First-principles data

Compound & Space group & Case & Functional & Remark & Result \\
\hline
silver antimony disulfide (AgSbS$_{2}$) & #62 & (100) facet, t$_{film}$ = 15.4 Å & HSE06 & - & E$_{vac}$ − E$_{CBM}$ 4.55 eV \\
Y$_{3}$Sb$_{2}$S(10$\bar{1}$0) & #164 & t$_{film}$ = 3.6 Å & PBEsol & - & γ$_{surf}$ 1.37 J/m² \\
LaYNi$_{4}$Ga$_{2}$ & #187 & La$_{Ni}$ (q = 0) (next to 3 Ga, 1 La, 3 Ni and 3 Y), 32 atoms per supercell, pure elements as reference & TM & doubtful: it includes the strain energy of another functional's geometry & defect formation enthalpy ΔH$_{f}$ 2.07 eV \\
Bi$_{3}$Te$_{2}$S & #164 & Ru$_{Bi}$ (next to 3 S), substitution level 1/18 & rVV10 & doubtful & ΔE$_{sub}$ 1.19 eV \\
Pt$_{4}$Cu$_{3}$AgBi$_{8}$ & #164 & - & optB88-vdW & - & density of states within about 0.4 eV of the Fermi energy 0.397 states/eV per atom \\
In$_{5}$P$_{2}$As$_{3}$(100) & #5 & t$_{film}$ = 4.7 Å & HSE06 & - & average nearest-neighbor distance ⟨d$_{NN}$⟩ 2.578 Å; slab thickness d between the centres of the outermost atoms 5.378 Å; smallest interatomic separation 2.339 Å \\
Pb6Se5Te & Pmmm & neutral Se vacancy (site 1 of 3), 24-atom cell & r2SCAN & - & theoretical energy gap between occupied and unoccupied states 0.000 eV \\
Ir$_{3}$ZnGa$_{2}$ & #123 & Ni$_{Zn}$, substitution level 1/4 & r2SCAN & - & density of states within about 0.4 eV of the Fermi energy 0.253 states/eV per atom; spin polarization near the Fermi level -19.32 %; total spin moment m$_{s}$ of the cell 1.615 μB; maximum local spin moment 1.050 μB \\